Computed values

At the TM level, Y2Hf2Ni3 (R-3m) shows a D(E) averaged from about 0.2 eV below to about 0.2 eV above E_F of 0.776 states/eV per atom. At the optB88-vdW level, Ti2MnIr2PdAl2 (P-4m2) (+0.8% equibiaxial strain in (001)) shows a D(E) averaged from about 0.2 eV below to about 0.2 eV above E_F of 0.346 states/eV per atom.